Computed values

Zn substituting for Si at the (110) twin boundary in MnP-type NiSi, 1.47 solute atoms per nm² | RPBE (remark: not checked against measurements) | E_seg (best site, relative to the matching site in bulk NiSi, negative if bound) -0.32 eV